Q: What does PBE+D3(BJ) give for the neutral S vacancy (V_S) (next to 3 W) in WCrS2Se2 in P3m1 (24-atom simulation cell)?
A: The mean outward NN displacement Δr around the defect is -0.050 Å and the maximum displacement of a host atom from its unrelaxed position is 0.061 Å.